DFT results

LaBiMg₆O₉ (P1̄, #2)
functional: DFT (r2SCAN)
shear modulus: 61 GPa
E: 149 GPa

Tm₃MgPt₁₂ (P4/mmm, #123), Bᵢ center
functional: DFT (r2SCAN)
remark: 4f moments left out
interstitial boron binding energy: 1.46 eV
relaxation volume of one B interstitial: 9.1 Å^3
change in total magnetic moment of the cell on adding one B atom: 0.00 μB